Simulation summary

| Compound | Symmetry | Theory | Remark | Result |
|---|---|---|---|---|
| YAgAu<sub>4</sub> | P6/mmm, No. 191 | r²SCAN | - | volume 19.7 A^3/atom |
| BaHfF<sub>6</sub> | Fm-3m, No. 225 | r²SCAN | - | n-type DOS effective mass 0.67 m0; 300 K effective density of conduction-band states N<sub>C</sub> 1.4e+19 cm⁻³; energy separation to the next conduction band 0.56 eV; effective hole mass 14 m0; hole DOS effective mass 36 m0; N<sub>v</sub> at 300 K 5.3e+21 cm⁻³ |
| SrAu<sub>3</sub>Ge | I4mm, No. 107 | r²SCAN | - | Drude plasma frequency 4.50 eV; root-mean-square Fermi velocity 6.74 ×10⁵ m/s; interconnect figure of merit ρλ 17.3 ×10⁻¹⁶ Ω m²; minimum plasma frequency 4.49 eV; ω<sub>p</sub>,max 4.53 eV; electrical resistivity times electron mean free path (ρ·λ) for transport along the best axis 17.3 ×10⁻¹⁶ Ω m² |
| LaNi<sub>4</sub>Au | F-43m, No. 216 | r²SCAN | - | formation energy from the elements -0.22 eV atom⁻¹ |
| Sc<sub>2</sub>Ti<sub>3</sub>Si<sub>4</sub> | P2<sub>1</sub>/c, No. 14 | r²SCAN | - | real part of the dielectric function at 633 nm 3.8; imaginary dielectric function ε<sub>2</sub>(633 nm) 17 |
| C<sub>3</sub>H<sub>9</sub>N<sub>3</sub>O<sub>3</sub> | P-1, No. 2 | r²SCAN+rVV10 | - | formation energy from the elements -0.35 eV atom⁻¹ |
| NbI<sub>2</sub>Br<sub>2</sub>Cl | P-1, No. 2 | r²SCAN+rVV10 | - | formation energy from the elements -0.92 eV atom⁻¹ |
| MoRuSi | Pnma, No. 62 | r²SCAN | metallic, and in good metals electrons carry most of the heat | Pugh's ratio B/G 3.16; longitudinal sound velocity v<sub>L</sub> 6.52 km s⁻¹; transverse acoustic velocity 3.08 km s⁻¹; Debye sound velocity v<sub>D</sub> 3.46 km s⁻¹; Debye temperature (Θ<sub>D</sub>) 428 K; minimum phonon thermal conductivity 1.2 W/(m·K) |
| CaPt<sub>3</sub>Ga<sub>2</sub> | P6/mmm, No. 191 | r²SCAN | - | L* (CIELAB colour) 84; CIE a* 1; b* -2; chroma C* 2 |
| BaAu<sub>3</sub>GaAl | Cmcm, No. 63 | r²SCAN | - | avg. Bader charge (Ba) 1.42 e; avg. Bader charge (Au) -1.26 e; avg. Bader charge (Ga) 0.49 e; avg. Bader charge (Al) 1.86 e |
| Ta<sub>2</sub>WRh | P4/mmm, No. 123 | r²SCAN | - | Drude plasma frequency 5.03 eV; root-mean-square Fermi velocity 4.99 ×10⁵ m/s; interconnect figure of merit ρλ 10.1 ×10⁻¹⁶ Ω m²; minimum plasma frequency 4.88 eV; ω<sub>p</sub>,max 5.11 eV; electrical resistivity times electron mean free path (ρ·λ) for transport along the best axis 9.74 ×10⁻¹⁶ Ω m² |
| BaCu<sub>4</sub>TiO(PO<sub>4</sub>)<sub>4</sub> | P4/nmm, No. 129 | r²SCAN+U | - | modulus of the copper nuclear quadrupole coupling e²Qq/h 69.7 MHz; highest ν<sub>NQR</sub>(Cu) 34.8 MHz; Ti-site V<sub>zz</sub> 0.44 ×10²¹ V/m²; Ti-site field-gradient asymmetry parameter 0.00; modulus of the titanium nuclear quadrupole coupling e²Qq/h 2.65 MHz; highest ν<sub>NQR</sub>(Ti) 0.569 MHz |
| hexagonal Laves phase HfAl<sub>2</sub> | - | r²SCAN | - | Fermi-level DOS projected onto Hf 5d orbitals (per eV per Hf atom) 0.67; Fermi-level DOS projected onto Al 3p orbitals (per eV per Al atom) 0.051 |
| K<sub>4</sub>OsO<sub>4</sub> | C2/m, No. 12 | r²SCAN | - | Weiss constant θ -5.4 K |
| CsLiZrBr<sub>6</sub> | P-31c, No. 163 | r²SCAN+rVV10 | - | in-plane (ab) electron effective mass 6.4 m0; conduction-band effective mass along c 14 m0 |
| NaEu<sub>2</sub>O<sub>3</sub> | Immm, No. 71 | r²SCAN | - | Eu magnetic moment 6.34 Bohr magnetons |